{"formula": "VMoFe2", "sg": "P4/mmm, No. 123", "xc": "optB86b-vdW", "remark": "doubtful: it includes the strain energy of another functional's geometry", "ΔHf [eV atom⁻¹]": -0.08}